DFT results

FrTlMnCl4 (P21/m)
functional: r2SCAN+U+rVV10 shifted to the HSE06 gap
refractive index along the b axis at 589 nm: 1.83
refractive index at 589 nm for light polarized at 44° to a: 1.86
principal refractive index at 589 nm (axis inclined 20° to c): 1.88